DFT results

crystal  theory  first 4f–5d transition energy of divalent europium in absorption [eV]  Eem(Eu²⁺, 5d→4f) [eV]
CsCl-type potassium bromide  r²SCAN+U ΔSCF, scaled to measurement  3.05  2.93